Calculated properties

- the gas-phase reaction ReBr(CO)5 → Re(CO)5 + Br: PBE0-D3(BJ) Re-Br bond distance to the departing ligand in the reactant complex 2.607 Å, total Wiberg-Mayer bond order to the leaving ligand 0.41, relaxed force constant of the bond that breaks 156 N/m, Σq_Bader over the atoms of the leaving ligand, reactant state -0.55 e, vertical bond dissociation energy, electronic energy only 323 kJ mol⁻¹